Computed values

(101)-oriented α-cristobalite SiO2 with a single-silanol surface concentration of 4.9 × 10¹⁴ cm⁻², O atom (in Cl3H3HfO4Ta; bonded to H, Ta and Hf) of the adsorbed product of the step Ta-O-H* + HfCl4 → Ta-O-HfCl3* + HCl (earlier: TaCl5 binds at O-H and loses Cl as HCl, then H2O replaces the grafted group's Cl with OH, releasing HCl (four times)), surface concentration Γ = 0.61 nm⁻² by PBEsol ΔSCF on r2SCAN+rVV10 geometries (remark: not checked against measurements; the product may have lower forms) => O 1s core-level shift with respect to O bound to 2 H atoms in gaseous H2O -1.69 eV
B19 IrMo, structure optimized with r2SCAN, axes chosen so that c > a > b by r2SCAN with spin–orbit coupling + Boltzmann transport with a constant mean free path (remark: the same calculation in r2SCAN missed its lab check) => ordinary low-field Hall coefficient RH for B ∥ a at 295 K (negative for electrons) 1.80 ×10⁻¹⁰ m³/C, ordinary low-field Hall coefficient RH for B ∥ b at 295 K (negative for electrons) 1.77 ×10⁻¹⁰ m³/C, ordinary part of the weak-field Hall coefficient at 295 K for H//c (RH < 0 if electron-like) 0.416 ×10⁻¹⁰ m³/C, orientationally averaged weak-field ordinary Hall coefficient at 295 K 1.33 ×10⁻¹⁰ m³/C
reaction Ni(EtCp)2(g) + 4 SiH3Cl(g) → NiSi2(s) + 2 cyclo[C(CCH2)CHCHCHCH](g) + 2 SiCl2(g) + 9 H2(g) by ωB97M-V with measured sublimation enthalpies and rev-vdW-DF2's formation energy of the solid (remark: this method missed its lab check) => ΔrH(298 K) 6.59 eV
adsorbate-free Cu (111) facet, surface Cu atom (bonded to H and 9 Cu; level with the adsorbate-free surface's top heavy atom; one of 3 alike) beside adsorbed atomic H, surface concentration Γ = 1.14 nm⁻² by r2SCAN on r2SCAN+rVV10 geometries => ground-state q_Bader(Cu) 0.07 e, Bader atomic charge q(Cu) in the core-hole final state, hole charge counted 0.56 e
gas-phase reaction Bi(NEt2)3 + H2O → Bi(NEt2)2(OH) + HNEt2 by PBE0-D3(BJ) (remark: not checked against measurements) => ΔH_rxn at 298 K -27.5 kJ mol⁻¹, entropy of reaction, ΔS_rxn (T = 298 K, P = 1 bar) 45 J/(mol K)
bimolecular gas-phase insertion step SiCl2 + SiH2I2 → SiHCl2SiHI2 by CCSD(T)//ωB97X-D3(BJ) => ΔrH(298 K) -145.2 kJ mol⁻¹
PtLi (space group P-6m2), monocrystalline with (11-20) top facet, current flow along [0001], zero surface specularity by r2SCAN + a Boltzmann size-effect model (remark: not checked against measurements; its bulk resistivity comes from a calculation that missed its lab check) => ρ(295 K) of a square wire, w = h = 5 nm 106 uOhm cm, ρ(295 K) of a square wire, w = h = 10 nm 57.6 uOhm cm, ρ(295 K) of a square wire, w = h = 20 nm 33.6 uOhm cm
a single Co adatom on Pt(111) by PBEsol (remark: the same calculation in r2SCAN+rVV10 missed its lab check on barriers) => hopping barrier along the easiest diffusion direction 0.232 eV
dissociation of gaseous SbH into Sb and H atoms by PBE0-D3(BJ)//ωB97X-D3(BJ) (remark: not checked against measurements) => ΔE_diss(0 K) 2.46 eV
amorphous oxide of In and Ga in the atomic ratio 1:5, O atom (of a hydroxyl; neighbours Ga at 1.88 Å (which has 5 O), Ga at 1.95 Å (6 O); H at 1.004 Å; 1.0 Å from the defect) at interstitial H (charge -1; as a hydroxyl; nearest metals Ga at 2.3 Å, Ga at 2.4 Å, In at 2.6 Å, Ga at 2.8 Å and Ga at 3.0 Å) by LAK on r2SCAN geometries (remark: such values missed their lab check; a learned potential made the glass; metals trap two of the electrons, and in HSE06 such forms are almost never as stable as charge +1) => ¹⁷O quadrupole coupling C_Q (eQV_zz/h) 5.36 MHz, EFG asymmetry parameter η 0.67
Al(CH3CH(CH2)CH3)I2(ad) → AlI2(ad) + CH3CH(CH2)CH3(ad) on γ-TiAl(110) (Al termination) by rev-vdW-DF2 (remark: this method missed its lab check; only an estimate, as no saddle converged) => barrier height from the adsorbed reactant to the transition state 0.25 eV, energy of the activated complex relative to the reactant in the gas phase -1.73 eV
amorphous In-Ga-Zn oxide (In:Ga:Zn = 2:1:1), O atom (neighbours Ga at 1.97 Å (which has 5 O), Zn at 1.97 Å (4 O), In at 2.06 Å (4 O), In at 2.51 Å (4 O); 2.74 Å from the defect) at an O vacancy holding one H (charge +1; as H on metal; the missing O was bonded to 3 In and 1 Zn; nearest metals Zn at 1.9 Å, In at 2.1 Å, In at 2.5 Å, In at 2.6 Å and Zn at 3.5 Å) by HSE06 ΔSCF on r2SCAN geometries (remark: not checked against measurements; a learned potential made the glass; without the cell's charged background, about 0.2 eV higher per unit of positive charge) => XPS chemical shift ΔEb of the O 1s level relative to its mean in the defect-free film 0.29 eV